With r²SCAN, we obtain for Ru at the bcc Mo Σ9 (114)[1-10] symmetric tilt GB (substituting for Mo 1.3 Å from the boundary plane, one solute atom per 0.84 nm²) (remark: this method missed its lab check) an impurity segregation energy with respect to the substitutional position in bulk Mo (negative = attractive) of -0.80 eV.
Calculations on an O atom (bonded to 1 In, 1 Ga and 1 Zn at 1.84 to 2.17 Å) in low-density non-crystalline InGaZnO$_{4}$ (mass density 5.53 g/cm³) (defect-free, quenched sample 2) with r2SCAN with semicore states (remark: such values missed their lab check; a learned potential made the glass) yield a ¹⁷O quadrupolar coupling constant C_Q of 5.79 MHz.